First-principles data

Formula  Symmetry  System  Method  Remark  Result
TeO3  R-3c  Cr substituting for Te, 1 in 8  PBEsol+DMFT  -  max. long-lived d moment (PM state) 0.000 μ_B; maximum short-time (τ = 0) d-shell moment 1.742 μ_B
Hf4FeZn3  P4/mmm  point defect Fe_Hf^× (8-fold site), 32-atom host supercell  PBEsol+DMFT  -  max. long-lived d moment (PM state) 2.176 μ_B; maximum short-time (τ = 0) d-shell moment 2.473 μ_B
MnCr2WO8  Cmmm  point defect V_O^× (next to 2 Cr and 1 Mn), 24-atom host supercell  PBEsol+DMFT  not the ground state  max. long-lived d moment (PM state) 3.859 μ_B; maximum short-time (τ = 0) d-shell moment 3.937 μ_B
La2RhCo3As4  P-4m2  point defect Sc_La, 25% Sc substitution  PBEsol+DMFT  -  max. long-lived d moment (PM state) 0.570 μ_B; maximum short-time (τ = 0) d-shell moment 1.512 μ_B
MoVPt2Se8  P2  -  PBEsol+DMFT  -  max. long-lived d moment (PM state) 1.032 μ_B; maximum short-time (τ = 0) d-shell moment 2.058 μ_B; effective mass enhancement 2.016
TiAgIn  C2/m  (001) facet, 9.6 Å thick film  PBEsol+DMFT  doubtful: a label or description may not fit the structure that was computed  max. long-lived d moment (PM state) 0.886 μ_B; maximum short-time (τ = 0) d-shell moment 1.842 μ_B; effective mass enhancement 1.724
MnFeAs  P-62m  point defect Ge_As (next to 6 Fe and 3 Mn), 1 out of 9  PBEsol+DMFT  -  max. long-lived d moment (PM state) 3.054 μ_B; maximum short-time (τ = 0) d-shell moment 3.308 μ_B
TaVSn2Se8  P-1  -  PBEsol+DMFT  -  max. long-lived d moment (PM state) 1.812 μ_B; maximum short-time (τ = 0) d-shell moment 2.326 μ_B
CrCoAl5  P4/mmm  neutral Cr vacancy, 28-atom cell  PBEsol+DMFT  -  max. long-lived d moment (PM state) 2.566 μ_B; maximum short-time (τ = 0) d-shell moment 3.065 μ_B
InMnI3  C2/m  (001) facet, 10.6 Å thick film  PBEsol+DMFT  not the ground state  max. long-lived d moment (PM state) 4.837 μ_B; maximum short-time (τ = 0) d-shell moment 4.854 μ_B
B2 CoFe  Pm-3m  point defect Ag_Fe, 1 out of 16  PBEsol+DMFT  -  max. long-lived d moment (PM state) 2.461 μ_B; maximum short-time (τ = 0) d-shell moment 2.707 μ_B
CoPt4  I4/mmm  -  PBEsol+DMFT  -  max. long-lived d moment (PM state) 1.492 μ_B; maximum short-time (τ = 0) d-shell moment 1.881 μ_B
V  Im-3m  -  PBEsol+DMFT  -  max. long-lived d moment (PM state) 0.348 μ_B; maximum short-time (τ = 0) d-shell moment 1.930 μ_B
L12 Ni3Ge  Pm-3m  Zn substituting for Ge, 1 in 8  PBEsol+DMFT  -  max. long-lived d moment (PM state) 0.122 μ_B; maximum short-time (τ = 0) d-shell moment 1.004 μ_B
Ir2CoAl4  R-3m  point defect Al_i^×, 28-atom host supercell  PBEsol+DMFT  -  max. long-lived d moment (PM state) 0.183 μ_B; maximum short-time (τ = 0) d-shell moment 1.363 μ_B
fcc Cu  -  point defect Mn_Cu, 3.7% Mn substitution  PBEsol+DMFT  -  max. long-lived d moment (PM state) 3.400 μ_B; maximum short-time (τ = 0) d-shell moment 3.534 μ_B
LaZr2NbO8  I-4  point defect La_i^×, 24-atom host supercell  PBEsol+DMFT  -  max. long-lived d moment (PM state) 0.275 μ_B; maximum short-time (τ = 0) d-shell moment 1.451 μ_B
BaMnPF  P4/nmm  (100) facet, 3.9 Å thick film  PBEsol+DMFT  -  max. long-lived d moment (PM state) 4.517 μ_B; maximum short-time (τ = 0) d-shell moment 4.571 μ_B
CuAlF6  R-3  point defect V_Al^×, 32-atom host supercell  PBEsol+DMFT  -  max. long-lived d moment (PM state) 1.792 μ_B; maximum short-time (τ = 0) d-shell moment 1.840 μ_B
A15 Ta3Au  -  vanadium at the gold position, 12.5% V substitution  PBEsol+DMFT  -  max. long-lived d moment (PM state) 0.154 μ_B; maximum short-time (τ = 0) d-shell moment 1.843 μ_B
MnIr3  P-6m2  (11-20) facet, 5.4 Å thick film  PBEsol+DMFT  -  max. long-lived d moment (PM state) 3.569 μ_B; maximum short-time (τ = 0) d-shell moment 3.733 μ_B
Ti2GaGe3  -  (010) film, about 11 Å thick (on the ordered crystal's own axes), with Zr for the outermost Ti  PBEsol+DMFT  -  max. long-lived d moment (PM state) 0.124 μ_B; maximum short-time (τ = 0) d-shell moment 1.638 μ_B; effective mass enhancement 1.072
Ni2SnSb  P-6m2  -  PBEsol+DMFT  -  max. long-lived d moment (PM state) 0.065 μ_B; maximum short-time (τ = 0) d-shell moment 0.965 μ_B; effective mass enhancement 1.226
SrCo2GeP  I4mm  point defect Co_i^×, 25-atom host supercell  PBEsol+DMFT  -  max. long-lived d moment (PM state) 0.152 μ_B; maximum short-time (τ = 0) d-shell moment 1.396 μ_B